an O vacancy with 2 N in place of 2 O beside it near the interface of orthorhombic HfO2(100) on amorphous SiO2 (0.3 Å from interface 1, on the orthorhombic HfO2 side) was studied in HISS (remark: one site in one model; shallow levels aren't counted; the defect moves or rebonds away from this site; includes a wider rearrangement of the stack; a more oxidized form may be more stable), where its lowest-formation-energy charge state at the VBM of orthorhombic HfO2 equals 4 e and its thermodynamically stable charge state at E_F = E_CBM of orthorhombic HfO2 equals -2 e.